Compound; Symmetry; Case; Method; Density of states within about 0.4 eV of the Fermi level [states/eV per atom]
Pd4LaGe2; #136; -; r2SCAN; 0.519
titanium disilicide (TiSi2); #153; manganese dopant on a titanium site (Mn_Ti), 1 in every 9 substituted; MVS; 0.346
PtNi3GeSi3; R3; -; PBEsol; 0.402
Ti2ScSr3O9; #164; lanthanum dopant on a strontium site (La_Sr) (site 2 of 2), 1 in every 6 substituted; BEEF-vdW; 0.374
RhIr2RuLa6; #146; hafnium dopant on a lanthanum site (Hf_La) (site 2 of 2), 1 in every 18 substituted; optB88-vdW; 0.576
Ga3RuSc3Ge2; #157; neutral interstitial scandium (Sc_i), 54-atom simulation cell; SG4; 0.381
Zr2HfSc; #123; tantalum dopant on a hafnium site (Ta_Hf), 1 in every 8 substituted; PBEsol; 1.385
Hf3Zr2TaN6; P3m1; -; v2-sregTM; 0.281